{"formula": "MgGeAs2", "sg": "I-42d", "case": "at 2 GPa", "xc": "PBEsol", "remark": "without LO-TO splitting", "top zone-centre optical mode [cm-1]": 302}
{"formula": "monoclinic Sb4Se4TeS", "sg": "P2/m, No. 10", "xc": "rVV10", "remark": "without LO-TO splitting", "top zone-centre optical mode [cm-1]": 190}
{"formula": "hexagonal Mg4SnC2Sb", "sg": "P-6m2, No. 187", "xc": "r2SCAN", "remark": "without LO-TO splitting", "top zone-centre optical mode [cm-1]": 508}
{"formula": "orthorhombic WMoIrCo", "sg": "Pmmm, No. 47", "xc": "r2SCAN", "remark": "without LO-TO splitting", "top zone-centre optical mode [cm-1]": 227}